Computed values

## GeSSe (Cc)
SevenNet-0 (machine-learned potential) results
remark: doubtful: it relaxed to a cell whose proportions differ from the given one's by over 8%
total-energy difference E − E(ordered I212121): -2.805 meV atom⁻¹